Crystal & Symmetry & Case & Method & Surface energy σ [J m⁻²] \\
\hline
KAuS$_{3}$ & No. 15 & (001) facet, film 10.3 angstroms in thickness & r2SCAN & 0.12 \\